Simulation summary

Within r²SCAN, CeCuSn (P63/mmc) is found to have a mean atoms-in-molecules (AIM) charge on Ce of 1.50 e, a mean atoms-in-molecules (AIM) charge on Cu of -0.48 e and a mean atoms-in-molecules (AIM) charge on Sn of -1.02 e.

LiNbO3-type MgSnO3 was studied in r²SCAN, where its mean atoms-in-molecules (AIM) charge on Mg equals 1.76 e, its mean atoms-in-molecules (AIM) charge on Sn equals 2.56 e and its mean atoms-in-molecules (AIM) charge on O equals -1.44 e.

Within r²SCAN, Sr2RuH6 (Fm-3m) is found to have a mean atoms-in-molecules (AIM) charge on Sr of 1.51 e, a mean atoms-in-molecules (AIM) charge on Ru of 0.05 e and a mean atoms-in-molecules (AIM) charge on H of -0.51 e.

Hf3TaMn3Fe5 (P3m1) was studied in r²SCAN, where its mean atoms-in-molecules (AIM) charge on Hf equals 1.31 e, its mean atoms-in-molecules (AIM) charge on Ta equals 0.60 e, its mean atoms-in-molecules (AIM) charge on Mn equals -0.48 e and its mean atoms-in-molecules (AIM) charge on Fe equals -0.62 e.

Cu2ZrTeSeS (C2/m) was studied in r²SCAN, where its mean atoms-in-molecules (AIM) charge on Cu equals 0.26 e, its mean atoms-in-molecules (AIM) charge on Zr equals 1.94 e, its mean atoms-in-molecules (AIM) charge on Te equals -0.45 e, its mean atoms-in-molecules (AIM) charge on Se equals -0.97 e and its mean atoms-in-molecules (AIM) charge on S equals -1.04 e.

HfCuAl5 (P4/mmm) was studied in r²SCAN, where its mean atoms-in-molecules (AIM) charge on Hf equals 0.76 e, its mean atoms-in-molecules (AIM) charge on Cu equals -2.65 e and its mean atoms-in-molecules (AIM) charge on Al equals 0.38 e.

Within r²SCAN, Y5Si4 (P21/c) is found to have a mean atoms-in-molecules (AIM) charge on Y of 1.53 e and a mean atoms-in-molecules (AIM) charge on Si of -1.92 e.

K3La3HfTe8 (R-3m) was studied in r2SCAN+rVV10, where its mean atoms-in-molecules (AIM) charge on K equals 0.80 e, its mean atoms-in-molecules (AIM) charge on La equals 1.75 e, its mean atoms-in-molecules (AIM) charge on Hf equals 1.92 e and its mean atoms-in-molecules (AIM) charge on Te equals -1.20 e.

Mn3Sb4(N2H4)2(OH)2S8 (P-1) was studied in r2SCAN+rVV10, where its mean atoms-in-molecules (AIM) charge on Mn equals 1.43 e, its mean atoms-in-molecules (AIM) charge on Sb equals 1.22 e, its mean atoms-in-molecules (AIM) charge on O equals -1.34 e, its mean atoms-in-molecules (AIM) charge on N equals -0.81 e, its mean atoms-in-molecules (AIM) charge on H equals 0.44 e and its mean atoms-in-molecules (AIM) charge on S equals -0.96 e.

KBSe3 (Cc) was studied in r2SCAN+rVV10, where its mean atoms-in-molecules (AIM) charge on K equals 0.83 e, its mean atoms-in-molecules (AIM) charge on B equals 0.85 e and its mean atoms-in-molecules (AIM) charge on Se equals -0.56 e.

CrPd4Cu3 (P4/mmm) was studied in r²SCAN, where its mean atoms-in-molecules (AIM) charge on Cr equals 1.00 e, its mean atoms-in-molecules (AIM) charge on Pd equals -0.40 e and its mean atoms-in-molecules (AIM) charge on Cu equals 0.20 e.

Within r²SCAN, La2Zr2O7 (Cmc21) is found to have a mean atoms-in-molecules (AIM) charge on La of 2.18 e, a mean atoms-in-molecules (AIM) charge on Zr of 2.64 e and a mean atoms-in-molecules (AIM) charge on O of -1.38 e.

V6CrGe (Amm2) was studied in r²SCAN, where its mean atoms-in-molecules (AIM) charge on V equals 0.30 e, its mean atoms-in-molecules (AIM) charge on Cr equals -0.46 e and its mean atoms-in-molecules (AIM) charge on Ge equals -1.32 e.

Within r²SCAN, Ag4InBi (F-43m) is found to have a mean atoms-in-molecules (AIM) charge on Ag of -0.12 e, a mean atoms-in-molecules (AIM) charge on In of 0.36 e and a mean atoms-in-molecules (AIM) charge on Bi of 0.13 e.

Within r2SCAN+U+rVV10, (NH4)3Fe(PO3F)2F2 (P21/m) is found to have a mean atoms-in-molecules (AIM) charge on N of -1.16 e, a mean atoms-in-molecules (AIM) charge on H of 0.51 e, a mean atoms-in-molecules (AIM) charge on Fe of 2.11 e, a mean atoms-in-molecules (AIM) charge on P of 3.89 e, a mean atoms-in-molecules (AIM) charge on O of -1.53 e and a mean atoms-in-molecules (AIM) charge on F of -0.82 e.

Within r2SCAN+rVV10, CH3NdO7S (P43) is found to have a mean atoms-in-molecules (AIM) charge on Nd of 2.39 e, a mean atoms-in-molecules (AIM) charge on H of 0.46 e, a mean atoms-in-molecules (AIM) charge on C of 1.69 e, a mean atoms-in-molecules (AIM) charge on S of 4.12 e and a mean atoms-in-molecules (AIM) charge on O of -1.37 e.

Within r²SCAN, SrPdAs2 (Cmcm) is found to have a mean atoms-in-molecules (AIM) charge on Sr of 1.45 e, a mean atoms-in-molecules (AIM) charge on Pd of -0.40 e and a mean atoms-in-molecules (AIM) charge on As of -0.52 e.

Within r²SCAN, ScPdIn2 (Cmcm) is found to have a mean atoms-in-molecules (AIM) charge on Sc of 1.54 e, a mean atoms-in-molecules (AIM) charge on Pd of -1.29 e and a mean atoms-in-molecules (AIM) charge on In of -0.13 e.

Within r²SCAN, BiPdO3 (P21/m) is found to have a mean atoms-in-molecules (AIM) charge on Bi of 1.95 e, a mean atoms-in-molecules (AIM) charge on Pd of 1.18 e and a mean atoms-in-molecules (AIM) charge on O of -1.05 e.

Within r²SCAN, Zr3Si (Pnma) is found to have a mean atoms-in-molecules (AIM) charge on Zr of 0.74 e and a mean atoms-in-molecules (AIM) charge on Si of -2.23 e.

Ge2P2Se6 (Pc) was studied in r2SCAN+rVV10, where its mean atoms-in-molecules (AIM) charge on Ge equals 0.75 e, its mean atoms-in-molecules (AIM) charge on P equals 0.42 e and its mean atoms-in-molecules (AIM) charge on Se equals -0.39 e.

Within r²SCAN, CaPt2Al2 (P4/nmm) is found to have a mean atoms-in-molecules (AIM) charge on Ca of 1.44 e, a mean atoms-in-molecules (AIM) charge on Pt of -2.59 e and a mean atoms-in-molecules (AIM) charge on Al of 1.87 e.

HfZr2NiCu2Al3 (Amm2) was studied in r²SCAN, where its mean atoms-in-molecules (AIM) charge on Hf equals 1.47 e, its mean atoms-in-molecules (AIM) charge on Zr equals 1.47 e, its mean atoms-in-molecules (AIM) charge on Ni equals -2.97 e, its mean atoms-in-molecules (AIM) charge on Cu equals -2.24 e and its mean atoms-in-molecules (AIM) charge on Al equals 1.02 e.

Y2Rh5AlB2 (P4/mbm) was studied in r²SCAN, where its mean atoms-in-molecules (AIM) charge on Y equals 1.69 e, its mean atoms-in-molecules (AIM) charge on Rh equals -0.91 e, its mean atoms-in-molecules (AIM) charge on Al equals 1.54 e and its mean atoms-in-molecules (AIM) charge on B equals -0.19 e.

Rb2H2Cl3F (Fmm2) was studied in r²SCAN, where its mean atoms-in-molecules (AIM) charge on Rb equals 0.88 e, its mean atoms-in-molecules (AIM) charge on H equals 0.56 e, its mean atoms-in-molecules (AIM) charge on Cl equals -0.69 e and its mean atoms-in-molecules (AIM) charge on F equals -0.80 e.

Within r2SCAN+U+rVV10, RbPbCo2Br8 (R-3) is found to have a mean atoms-in-molecules (AIM) charge on Rb of 0.88 e, a mean atoms-in-molecules (AIM) charge on Pb of 1.26 e, a mean atoms-in-molecules (AIM) charge on Co of 1.09 e and a mean atoms-in-molecules (AIM) charge on Br of -0.54 e.

Within r²SCAN, Hf2ZrV9 (R-3m) is found to have a mean atoms-in-molecules (AIM) charge on Hf of 1.02 e, a mean atoms-in-molecules (AIM) charge on Zr of 1.43 e and a mean atoms-in-molecules (AIM) charge on V of -0.39 e.

Y2RuZn3 (R-3m) was studied in r²SCAN, where its mean atoms-in-molecules (AIM) charge on Y equals 1.51 e, its mean atoms-in-molecules (AIM) charge on Ru equals -1.36 e and its mean atoms-in-molecules (AIM) charge on Zn equals -0.55 e.

TaMn3Pt12 (P4/mmm) was studied in r²SCAN, where its mean atoms-in-molecules (AIM) charge on Ta equals 1.88 e, its mean atoms-in-molecules (AIM) charge on Mn equals 1.12 e and its mean atoms-in-molecules (AIM) charge on Pt equals -0.44 e.

Within r²SCAN, K2PaSi3O9 (P63/m) is found to have a mean atoms-in-molecules (AIM) charge on K of 0.89 e, a mean atoms-in-molecules (AIM) charge on Pa of 2.78 e, a mean atoms-in-molecules (AIM) charge on Si of 3.32 e and a mean atoms-in-molecules (AIM) charge on O of -1.61 e.

Within r²SCAN, AgScP2O7 (C2) is found to have a mean atoms-in-molecules (AIM) charge on Ag of 0.74 e, a mean atoms-in-molecules (AIM) charge on Sc of 2.23 e, a mean atoms-in-molecules (AIM) charge on P of 3.89 e and a mean atoms-in-molecules (AIM) charge on O of -1.54 e.

MgHfRh2Ga2 (P-3m1) was studied in r²SCAN, where its mean atoms-in-molecules (AIM) charge on Mg equals 1.60 e, its mean atoms-in-molecules (AIM) charge on Hf equals 1.62 e, its mean atoms-in-molecules (AIM) charge on Rh equals -1.46 e and its mean atoms-in-molecules (AIM) charge on Ga equals -0.15 e.